initially bare MgO(100), then modified (O replaced by 2 Cl: 5.7 per nm²), recoil ejection of Mg from the surface, kick along the outward normal to the Mg atom, which has 6 Mg-Cl bonds to the surface and lies 1.42 Å below the highest atom, 1.41 nm² cell at 0 K, one trajectory after a recoil of 11.52 eV / r2SCAN molecular dynamics / elevation of Mg relative to its starting height at an elapsed time of 44.86 fs 3.55 angstrom / elevation of Mg relative to its starting height at an elapsed time of 55.12 fs 4.09 angstrom / elevation of Mg relative to its starting height at an elapsed time of 64.77 fs 4.53 angstrom / elevation of Mg relative to its starting height at an elapsed time of 77.98 fs 5.06 angstrom / elevation of Mg relative to its starting height at an elapsed time of 93.4 fs 5.58 angstrom / elevation of Mg relative to its starting height at an elapsed time of 107.96 fs 6.02 angstrom